{"formula": "AlGa2Se4Te2Tl3", "sg": "Cm", "xc": "rVV10", "mixing energy relative to Tl3Ga3Se4Te2 and Tl3Al3Se4Te2 in the Cm structure [meV per atom]": 1.369}